{"formula": "an O vacancy near the interface of amorphous Al2O3 on bixbyite In2O3(001)", "case": "0.1 Å into the bixbyite In2O3 from interface 2, at a site bonded to 1 Al + 2 In", "xc": "HSE06 hybrid DFT", "remark": "one site in one model; a metastable level; this method missed its lab check", "ε(+1/0) relative to the valence band maximum of bixbyite In2O3 [eV]": 2.51, "transition level below conduction band of bixbyite In2O3 (+1/0) [eV]": 0.09, "ε(+1/0) − E_VBM, a-Al2O3 [eV]": 2.04, "conduction band minimum of amorphous Al2O3 minus the (+1/0) charge transition level [eV]": 3.39}